First-principles data

Calculations on a C atom (in a molecule with no bond to the surface; bonded to 3 H and N; one of 2 alike) of intact adsorbed HNMe2 on (101)-oriented α-cristobalite SiO2 with a single-silanol surface concentration of 4.9 × 10¹⁴ cm⁻² (surface coverage 0.61 nm⁻²) with PBEsol ΔSCF on r2SCAN+rVV10 geometries (remark: not checked against measurements) yield a core-level C 1s binding-energy shift (relative to C bonded to 3 H and N in gaseous HNMe2) of -0.13 eV.